Simulation summary

When calcium thallium nitride (Ca3TlN) in Pm-3m is calculated with rev-vdW-DF2, the volume per atom is 23.4 Å³/atom.
We ran DFT (r2SCAN) on the Sc-Ir-Pd compound Sc4Ir2Pd in R-3m and found that its G is 50 GPa and its Young's modulus is 133 GPa.
When magnesium indium aluminum selenide (MgInAlSe4) in I-4 is calculated with r2SCAN+rVV10, the volume per atom is 26.9 Å³/atom.
We ran r2SCAN+rVV10 on the (021) surface of copper tin antimonide (CuSn2Sb3) in Cc and found that its surface energy σ is 0.67 J m⁻².
When the (01-12) surface of barium calcium iridium oxide (Ba3CaIr2O9) in P-3m1 is calculated with DFT (r2SCAN), the surface energy σ is 0.98 J m⁻².
We ran DFT (r2SCAN) on gadolinium tantalum boride (GdTaB4) in Pbam and found that its volume per atom is 11.1 Å³/atom.
We ran DFT (r2SCAN) on chalcopyrite copper aluminium ditelluride (temperature: 600, carriers: electrons, doping: 19) and found that its second-best-axis μ_n at 600 K computed with AMSET is 80 cm²/Vs, its Fröhlich scattering fraction for electrons in the impurity-free crystal at 600 K is 89 %, its intrinsic electron–polar-phonon scattering rate at 600 K is 39.2 per ps, its electron mobility at n = 10¹⁹ cm⁻³ and 600 K (AMSET) is 50 cm²/Vs, its n-type electrical conductivity from AMSET at a carrier density of 10¹⁹ cm⁻³ and T = 600 K is 80 S/cm and its peak n-type thermoelectric power factor S²σ at 600 K along the most favorable axis, from AMSET is 53.5 μW/(cm K²).
We ran DFT (r2SCAN) on Fe5Co2 in R-3m and found that its volume per atom is 11.5 Å³/atom.
We ran DFT (r2SCAN) on CdGa4Sb4S in R3m and found that its compression modulus is 54 GPa.
We ran hybrid DFT (HSE06) on hexagonal perovskite Ba5Ta4O15 and found that its lattice contribution to the a-axis thermal conductivity at room temperature (HSE06 + BTE) is 3.01 W m⁻¹ K⁻¹, its HSE06-BTE κ_l ∥ b at room temperature is 3.01 W m⁻¹ K⁻¹, its phonon thermal conductivity along c at room temperature from Boltzmann transport calculations with the HSE06 hybrid functional is 1.76 W m⁻¹ K⁻¹, its HSE06 BTE mean free path Λ_50 at 50% thermal conductivity accumulation at room temperature is 8.3 nm, its HSE06-BTE average κ_lat at room temperature with no isotope scattering is 2.60 W m⁻¹ K⁻¹ and its 4-phonon scattering normalised by total scattering for heat-transporting modes at room temperature (phonon Boltzmann equation, HSE06 hybrid DFT) is 11.1 %.
When La3HgO2 in Immm is calculated with DFT (r2SCAN), the volume per atom is 23.3 Å³/atom.
We ran DFT (r2SCAN) on GeMo2O8 in P2/c and found that its mass density is 5.32 g/cm³, its energy above the convex hull of competing phases is 86 meV atom⁻¹ and its cohesive energy E_c is 5.36 eV per atom.
We ran DFT (r2SCAN) on barium cadmium oxide (BaCdO2) in Pnma and found that its calculated band gap is 1.45 eV.
We ran hybrid DFT (HSE06) on bismuth tin telluride (Bi2SnTe4) in R-3m (remark: without spin-orbit coupling) and found that its calculated band gap is 0.65 eV.
We ran hybrid DFT (HSE06) on rubidium cerium oxide (Rb2Ce3O6) in C2/m and found that its calculated band gap is 0.00 eV.
When hexagonal Sb2Te in P-3m1 is calculated with r2SCAN+D4, the photon-energy span of the hyperbolic band is 0.00 eV, the chroma C* is 4, the L* value is 87, the colour coordinate a* is 1, the b* is -4 and the total solar absorptance of a smooth, flat surface is 33 %.